Calculated properties

| Formula | Symmetry | Method | Result |
|---|---|---|---|
| Ir2ZnSn | I4/mmm | r²SCAN | 5d orbital population per Ir atom (occupied states) 8.3; iridium 5d band centre (filled states only, Fermi level at zero) -2.78 eV; 3d orbital population per Zn atom (occupied states) 10; zinc 3d band centre (filled states only, Fermi level at zero) -7.51 eV; 5s orbital population per Sn atom (occupied states) 1.3; tin 5s band centre (filled states only, Fermi level at zero) -9.18 eV |
| ZnGa7Al4 | P-1 | r²SCAN | 3p orbital population per Al atom (occupied states) 1.9; aluminum 3p band centre (filled states only, Fermi level at zero) -4.80 eV |
| Ta5W4Ru | P4/mmm | r²SCAN | 5d orbital population per Ta atom (occupied states) 3.9; tantalum 5d band centre (filled states only, Fermi level at zero) -2.45 eV; 5d orbital population per W atom (occupied states) 5.0; tungsten 5d band centre (filled states only, Fermi level at zero) -2.17 eV; 4d orbital population per Ru atom (occupied states) 7.3; ruthenium 4d band centre (filled states only, Fermi level at zero) -3.22 eV |
| Sn(OH)Cl3·3H2O | P2_1/c | r2SCAN+rVV10 | 1s orbital population per H atom (occupied states) 0.4; mean energy of the filled hydrogen 1s states measured from the valence band edge -6.67 eV; 3p orbital population per Cl atom (occupied states) 5.5; mean energy of the filled chlorine 3p states measured from the valence band edge -1.02 eV |
| Sr4ZrN4 | P-1 | r²SCAN | 4d orbital population per Zr atom (occupied states) 2.7; mean energy of the filled zirconium 4d states measured from the valence band edge -2.13 eV; 2p orbital population per N atom (occupied states) 4.6; mean energy of the filled nitrogen 2p states measured from the valence band edge -1.11 eV |
| Sr2Co2Ge2C | C2/m | r²SCAN | 3d orbital population per Co atom (occupied states) 7.9; cobalt 3d band centre (filled states only, Fermi level at zero) -2.36 eV; 4s orbital population per Ge atom (occupied states) 1.6; germanium 4s band centre (filled states only, Fermi level at zero) -8.71 eV; 4p orbital population per Ge atom (occupied states) 3.4; germanium 4p band centre (filled states only, Fermi level at zero) -2.60 eV |
| ScNi4Au | F-43m | r²SCAN | 3d orbital population per Sc atom (occupied states) 2.0; scandium 3d band centre (filled states only, Fermi level at zero) -2.39 eV; 3d orbital population per Ni atom (occupied states) 8.9; nickel 3d band centre (filled states only, Fermi level at zero) -1.73 eV; 5d orbital population per Au atom (occupied states) 9.6; gold 5d band centre (filled states only, Fermi level at zero) -4.84 eV |
| C4H8I2N4Zn | P2_1/c | r2SCAN+rVV10 | 1s orbital population per H atom (occupied states) 0.6; mean energy of the filled hydrogen 1s states measured from the valence band edge -5.57 eV; 5p orbital population per I atom (occupied states) 5.7; mean energy of the filled iodine 5p states measured from the valence band edge -0.59 eV |
| LaPd6Si6 | Ibam | r²SCAN | 3p orbital population per Si atom (occupied states) 2.8; silicon 3p band centre (filled states only, Fermi level at zero) -4.42 eV |
| Ce5NdN6 | C2/m | r²SCAN | 2p orbital population per N atom (occupied states) 3.9; nitrogen 2p band centre (filled states only, Fermi level at zero) -2.84 eV |
| Na3CrNp2S6 | C2/m | r²SCAN | 3d orbital population per Cr atom (occupied states) 4.6; mean energy of the filled chromium 3d states measured from the valence band edge -3.01 eV; 6d orbital population per Np atom (occupied states) 2.0; 5f orbital population per Np atom (occupied states) 4.2; mean energy of the filled neptunium 5f states measured from the valence band edge -0.70 eV; 3p orbital population per S atom (occupied states) 4.8 |
| C5H6N10O | P-1 | r2SCAN+rVV10 | 2p orbital population per N atom (occupied states) 3.5; mean energy of the filled nitrogen 2p states measured from the valence band edge -5.15 eV |
| Mn2Co2NiIrAl2 | P-4m2 | r²SCAN | 5d orbital population per Ir atom (occupied states) 8.2; iridium 5d band centre (filled states only, Fermi level at zero) -3.31 eV; 3p orbital population per Al atom (occupied states) 2.6; aluminum 3p band centre (filled states only, Fermi level at zero) -3.76 eV |
| Ta2NbZn | P2_1/m | r²SCAN | 5d orbital population per Ta atom (occupied states) 4.1; tantalum 5d band centre (filled states only, Fermi level at zero) -1.84 eV; 4d orbital population per Nb atom (occupied states) 4.6; niobium 4d band centre (filled states only, Fermi level at zero) -1.80 eV; 3d orbital population per Zn atom (occupied states) 9.9; zinc 3d band centre (filled states only, Fermi level at zero) -7.35 eV |
| Ta3WSe8 | Cm | r2SCAN+rVV10 | 5d orbital population per Ta atom (occupied states) 3.9; 5d orbital population per W atom (occupied states) 5.0; tungsten 5d band centre (filled states only, Fermi level at zero) -2.73 eV; 4p orbital population per Se atom (occupied states) 4.3; selenium 4p band centre (filled states only, Fermi level at zero) -3.23 eV |
| Sr2HfIrO6 | Fm-3m | r²SCAN | 5d orbital population per Hf atom (occupied states) 1.9; hafnium 5d band centre (filled states only, Fermi level at zero) -4.99 eV; 5d orbital population per Ir atom (occupied states) 6.7; iridium 5d band centre (filled states only, Fermi level at zero) -3.77 eV; 2p orbital population per O atom (occupied states) 5.1; oxygen 2p band centre (filled states only, Fermi level at zero) -4.22 eV |
| Pt6SnSb | P4/mmm | r²SCAN | 5s orbital population per Sb atom (occupied states) 1.7; antimony 5s band centre (filled states only, Fermi level at zero) -10.79 eV; 5p orbital population per Sb atom (occupied states) 3.0; antimony 5p band centre (filled states only, Fermi level at zero) -6.22 eV |
| Zr2NbIn | P4/mmm | r²SCAN | 4d orbital population per Zr atom (occupied states) 3.0; zirconium 4d band centre (filled states only, Fermi level at zero) -1.35 eV; 4d orbital population per Nb atom (occupied states) 4.3; niobium 4d band centre (filled states only, Fermi level at zero) -1.14 eV; 5s orbital population per In atom (occupied states) 1.1; indium 5s band centre (filled states only, Fermi level at zero) -5.88 eV |
| Ag2AuF | P4/mmm | r²SCAN | 4d orbital population per Ag atom (occupied states) 9.9; silver 4d band centre (filled states only, Fermi level at zero) -3.87 eV; 5d orbital population per Au atom (occupied states) 9.8; gold 5d band centre (filled states only, Fermi level at zero) -4.20 eV; 2p orbital population per F atom (occupied states) 5.7; fluorine 2p band centre (filled states only, Fermi level at zero) -4.97 eV |
| GdMo2Al4 | I4/mmm | r²SCAN | 3p orbital population per Al atom (occupied states) 2.1; aluminum 3p band centre (filled states only, Fermi level at zero) -3.14 eV |
| Ti12MoSn3 | Pmmm | r²SCAN | 5p orbital population per Sn atom (occupied states) 3.4; tin 5p band centre (filled states only, Fermi level at zero) -3.07 eV |
| Ba4RhSn | C2/c | r²SCAN | 5p orbital population per Sn atom (occupied states) 4.2; tin 5p band centre (filled states only, Fermi level at zero) -1.18 eV |
| Gd2Sc2BI5 | C2/m | r2SCAN+rVV10 | 2p orbital population per B atom (occupied states) 2.7; mean energy of the filled boron 2p states measured from the valence band edge -1.43 eV; 5p orbital population per I atom (occupied states) 5.3; mean energy of the filled iodine 5p states measured from the valence band edge -4.39 eV |
| ZrFeCoP2 | I-4m2 | r²SCAN | 4d orbital population per Zr atom (occupied states) 3.2; zirconium 4d band centre (filled states only, Fermi level at zero) -3.13 eV; 3d orbital population per Fe atom (occupied states) 7.1; iron 3d band centre (filled states only, Fermi level at zero) -2.16 eV; 3d orbital population per Co atom (occupied states) 8.0; cobalt 3d band centre (filled states only, Fermi level at zero) -2.29 eV |
| La2Ni3IrSi4 | P-4m2 | r²SCAN | 5d orbital population per La atom (occupied states) 2.4; lanthanum 5d band centre (filled states only, Fermi level at zero) -2.97 eV; 4f orbital population per La atom (occupied states) 0.2; lanthanum 4f band centre (filled states only, Fermi level at zero) -2.11 eV; 3d orbital population per Ni atom (occupied states) 8.8; nickel 3d band centre (filled states only, Fermi level at zero) -2.32 eV |
| Mg3ZrNi4 | P4/mmm | r²SCAN | 4d orbital population per Zr atom (occupied states) 3.3; zirconium 4d band centre (filled states only, Fermi level at zero) -2.82 eV; 3d orbital population per Ni atom (occupied states) 9.0; nickel 3d band centre (filled states only, Fermi level at zero) -1.90 eV |
| Sr2PdAu4Sn3 | P-4m2 | r²SCAN | 4d orbital population per Pd atom (occupied states) 9.5; palladium 4d band centre (filled states only, Fermi level at zero) -2.10 eV; 5d orbital population per Au atom (occupied states) 9.7; gold 5d band centre (filled states only, Fermi level at zero) -4.88 eV; 5s orbital population per Sn atom (occupied states) 1.6; tin 5s band centre (filled states only, Fermi level at zero) -7.54 eV |
| Ag3GeF8 | C222 | r²SCAN | 2p orbital population per F atom (occupied states) 5.6; fluorine 2p band centre (filled states only, Fermi level at zero) -4.46 eV |
| Sn2VBr6 | P21/c | r2SCAN+U+rVV10 | 5s orbital population per Sn atom (occupied states) 1.9; mean energy of the filled tin 5s states measured from the valence band edge -5.62 eV; 5p orbital population per Sn atom (occupied states) 1.5; 3d orbital population per V atom (occupied states) 3.7; mean energy of the filled vanadium 3d states measured from the valence band edge -0.85 eV; 4p orbital population per Br atom (occupied states) 5.4 |
| TiRuAs | Pnma | r²SCAN | 4p orbital population per As atom (occupied states) 3.6; arsenic 4p band centre (filled states only, Fermi level at zero) -5.04 eV |
| Sr3Ni6Sb4As2 | Immm | r²SCAN | 3d orbital population per Ni atom (occupied states) 9.0; nickel 3d band centre (filled states only, Fermi level at zero) -1.90 eV; 5s orbital population per Sb atom (occupied states) 1.7; antimony 5s band centre (filled states only, Fermi level at zero) -10.08 eV; 5p orbital population per Sb atom (occupied states) 3.9; antimony 5p band centre (filled states only, Fermi level at zero) -3.61 eV |
| Zn2MnS3 | Cc | r²SCAN | 3d orbital population per Zn atom (occupied states) 10; mean energy of the filled zinc 3d states measured from the valence band edge -6.31 eV; 3d orbital population per Mn atom (occupied states) 5.3; mean energy of the filled manganese 3d states measured from the valence band edge -2.22 eV; 3p orbital population per S atom (occupied states) 5.2; mean energy of the filled sulfur 3p states measured from the valence band edge -2.77 eV |